Simulation summary

Within r²SCAN, CuScSe2 (C2/m) is found to have a volume of 20.8 Å³ per atom. Within r²SCAN+U, CuCo3O4 (#64) is found to have a net magnetic moment of 0.00 μB per atom. MgHfCr4Ga2 (#123) was studied in HSE06, where its calculated least direct gap equals 0.84 eV. Ag2TaVO6 (#146) was studied in r²SCAN, where its density equals 7.81 g/cm³, its energy above competing phases equals 96 meV/atom and its cohesive energy equals 5.50 eV/atom. Within r²SCAN, MgZn12 (#139) is found to have a bulk modulus of 84 GPa. rhombohedral LaGaO3 (R-3c) was studied in r²SCAN, where its density equals 7.23 g/cm³, its energy above competing phases equals -15 meV/atom and its cohesive energy equals 6.02 eV/atom. Experiment gives LaGaO3 (perovskite, Pnma) a density of 7.208 g/cm³ (from unit-cell volume). Within r²SCAN, CsYZnSe3 (#63) is found to have a mean electron effective mass of 0.60 electron masses. Within r²SCAN, Sr3Tl (#221) is found to have a volume of 40.2 Å³ per atom. Within r²SCAN+rVV10, from the Fermi surface, Pr4Pt16B3 (Pmm2) is found to have a mean plasma frequency of 3.11 eV. NaScF4 (sodium tetrafluoroscandate) (#9) was studied in r²SCAN (remark: without LO-TO splitting), where its highest zone-center phonon frequency equals 546 cm⁻¹. Within r²SCAN, Na7CdBC57 (#1) is found to have a least plasma energy over polarisations of 0.79 eV and a ratio of the second-greatest to the greatest of the three principal plasma energies of 0.85. PtZrSe4 (#166) (temperature: 300) was studied in Boltzmann equation in PET-MAD, on a structure that the potential relaxed and DFT didn't, where its share of the lattice thermal conductivity that is tunnelling between modes at 300 K by the Boltzmann equation in a learned potential equals 0.0 %, its share of the heat-carrying phonons' scattering that is by four-phonon collisions at 300 K by the Boltzmann equation in a learned potential equals 5 % and its free path beyond which half of the heat is carried at 300 K by the Boltzmann equation in a learned potential equals 108.5 nm.